BiNbO4 [Cmc21, orthorhombic] by DFT (r2SCAN) => E_f -2.3 eV/atom
Pb3SnBeTe5 [R3m, rhombohedral] by DFT (r2SCAN) (remark: doubtful: it includes the strain energy of another functional's geometry) => E_f -0.3 eV/atom
In3PAs2 [Pm], Pm order with 50% unlike pairs by MS0 (remark: doubtful: it includes the strain energy of another functional's geometry) => E_f -0.3 eV/atom
LaAu3Al2 [P6/mmm, hexagonal] by DFT (PBEsol) => E_f -0.6 eV/atom
BiInF6 [P-3, trigonal] by DFT (r2SCAN) => E_f -2.7 eV/atom
La2Sc4Sb2S [Cm, monoclinic] by r²SCAN+D3(BJ) => E_f -1.0 eV/atom
ZrS2 [R-3m] by DFT-LDA => E_f -1.8 eV/atom [measured: ZrS2 (α, P-3m1): formation enthalpy = -577.39 kJ/mol, or -1.9948 eV/atom (298 K)]
VBPO [P4/nmm, tetragonal] by MS2 (remark: doubtful: it includes the strain energy of another functional's geometry) => E_f -0.6 eV/atom
Au3Mg4 [I4/mmm, tetragonal] by MS-B86bl (remark: doubtful: it includes the strain energy of another functional's geometry) => E_f -0.5 eV/atom
CaPt2AlSn [P4/nmm] by hybrid DFT (HSE06) (remark: doubtful: it includes the strain energy of another functional's geometry) => E_f -1.0 eV/atom
Ag2GeTe3 [Cmc21] by SevenNet-0 (machine-learned potential) => E_f -0.1 eV/atom
BaTiP2 [R-3m, rhombohedral] by SCAN+rVV10 => E_f -1.1 eV/atom
PtPd3P [C2/m] by SCAN (remark: doubtful: it includes the strain energy of another functional's geometry) => E_f -0.4 eV/atom
AgHBr2 [I4/mcm, tetragonal] by DFT-LDA => E_f -0.4 eV/atom
Ba2SnO2Se2 [P21/m] by DFT (r2SCAN) => E_f -2.0 eV/atom
kesterite Cu2ZnSiS4 [I-4] by PET-MAD-S 1.6 (machine-learned potential) => E_f -0.7 eV/atom
Sr2LiAuP2 [Pmm2, orthorhombic] by SCAN+rVV10 (remark: doubtful: it includes the strain energy of another functional's geometry) => E_f -1.1 eV/atom
NiAgCu2 [P2/m] by MACE-MPA-0 (machine-learned potential) => E_f 0.2 eV/atom
Pb2CdS3 [I4/mmm, tetragonal] by DFT-LDA (remark: doubtful: it includes the strain energy of another functional's geometry) => E_f -0.6 eV/atom
Pd4Co4Si3Ge [I4mm, tetragonal] by DFT (PBEsol) => E_f -0.5 eV/atom
MoZrTi2O8 [P422, tetragonal] by DFT (PBEsol) => E_f -2.8 eV/atom
WN [P63mc, hexagonal] by PET-OMAD-S (machine-learned potential) => E_f -0.2 eV/atom [measured: WN (δ, WC-type, P-6m2): formation enthalpy = -24.5 kJ/mol, or -0.127 eV/atom (298 K)]
MnPdSeS3 [Cm, monoclinic] by rSCAN (remark: doubtful: it includes the strain energy of another functional's geometry) => E_f -0.5 eV/atom
HfCuSi [P63/mmc, hexagonal] by DFT (r2SCAN) => E_f -0.6 eV/atom
La4Li4SiGe3 [C2] by DFT (PBEsol) => E_f -0.4 eV/atom
EuLiP [P63/mmc, hexagonal] by PET-OMat-S (machine-learned potential) => E_f -1.0 eV/atom
BaSrH2Br4 [P1, triclinic], P1 ordered phase, 50% dissimilar pairs by DFT (r2SCAN) => E_f -1.9 eV/atom
Ge2Bi2Se5 [Cm, monoclinic] by MACE-MPA-0 (machine-learned potential) => E_f -0.3 eV/atom
ordered La3In0.75Al0.25 [P4/mmm, tetragonal] by DFT (r2SCAN) => E_f -0.3 eV/atom
Ru4Co5Ni [P-6m2, hexagonal] by DFT (r2SCAN) (remark: doubtful: it includes the strain energy of another functional's geometry) => E_f 0.1 eV/atom
Fe2CoGe [F-43m] by DFT (r2SCAN) => E_f -0.1 eV/atom
Ba2Pb2As2O [I4/mmm, tetragonal] by DFT (r2SCAN) => E_f -1.1 eV/atom